crystal & system & theory & Fe IAO atomic charge [e] & oxalate group charge from IAO analysis [e] & IAO group charge averaged over the water ligands [e] & intrinsic atomic orbital (IAO) charge of the most positive hydrogen [e] & Fe spin population \\
\hline
[Fe(C2HO4)(H2O)4]⁺ cation in water & octahedral, quintet, ligand bound by 2 carboxyl O, protonated at carboxyl O; ligand, in any protonation state: oxalate & ωB97M-V/SMD//B3LYP-D4 with no outer waters & 1.44 & -0.80 & 0.09 & 0.443 & 3.79 \\